formula; symmetry; theory; result
Ti3MgLi2Sb2Te3; R3m, #160; DFT (r2SCAN); "largest atomic moment 1.24 μB; magnetisation 0.00 T; size of the spin polarisation at Fermi level 0.00 %; lead of parallel spins over the best other order -55 meV per magnetic atom"
Zn3O2Te; P1, #1; r2SCAN+rVV10; "density 5.76 g/cm³; energy above competing phases 74 meV/atom; cohesive energy 3.42 eV/atom"
Cu3GdO3; P2/c, #13; DFT (r2SCAN); formation energy -1.62 eV per atom
Be6Fe5Mn2; R-3m, #166; DFT (PBEsol); bulk modulus 158 GPa